r²SCAN predicts that PbCu2GeS4 (space group #121) has an unsigned quadrupole coupling constant (QCC) of S of 19.7 MHz and a highest ν_NQR(S) of 10.0 MHz.